DFT results

Formula	Space group	System	Functional	Remark	Result
Zr2BiO2	I4/mmm	V_Bi^0, 25-atom supercell, referenced to the pure elements	rSCAN	doubtful: it includes the strain energy of another functional's geometry	formation energy E_f 2.23 eV
NiSi	-	(001) film, about 11 Å thick	optB88-vdW	-	electron work function 4.84 eV